Simulation summary

ferroelectric orthorhombic hafnium oxide, Ru-for-Hf substitution by hybrid DFT (HSE06) → zero-phonon line (ZPL) for electron capture at q = 0 3.51 eV, Franck–Condon relaxation energy on electron trapping by the 0 charge state 1.01 eV, mean phonon energy Eph for capture of an electron by the 0 charge state 72 meV, lower bound on the Huang–Rhys factor S for electron capture in charge state 0 14.0, classical NMP barrier (e⁻ capture, initial charge state 0) 1.56 eV, emission maximum assuming radiative electron capture by a center of charge 0 2.51 eV